Calculated properties

Within DD-r²SCAN, the point defect Lu<sub>Hf</sub> in HfO<sub>2</sub> in No. 29 (net spin 2 μB at charge +1 and 1 μB at charge 0) (remark: the same atoms are lower as another defect; such values missed their lab check) is found to have an energy of the effective phonon mode at charge +1, 1D configuration coordinate for the +1/0 transition of 25 meV, a structural relaxation energy of the q = 0 state from the atomic positions of the q = +1 state of 1.33 eV, a Huang–Rhys factor on the q = 0 potential energy surface, starting from the q = +1 structure of 41, an energy of the effective phonon mode at charge 0, 1D configuration coordinate for the +1/0 transition of 28 meV and an emission bandwidth at 0 K for electron capture by a center of charge +1 of 0.54 eV. Within DD-r²SCAN, the point defect Mg<sub>Hf</sub> in ordered Hf<sub>0.5</sub>Zr<sub>0.5</sub>O<sub>2</sub> in No. 7 (net spin 0 μB at charge 0 and 1 μB at charge -1) (remark: the same atoms are lower as another defect; one charge is never the lowest (negative U); one vibration describes it poorly; such values missed their lab check) is found to have an energy of the effective phonon mode at charge 0, 1D configuration coordinate for the 0/-1 transition of 78 meV and an energy of the effective phonon mode at charge -1, 1D configuration coordinate for the 0/-1 transition of 36 meV.